First-principles data

Calculations on Al3B4N7 (R3m) (at 5 GPa) with sX-LDA yield a calculated E_g of 4.07 eV.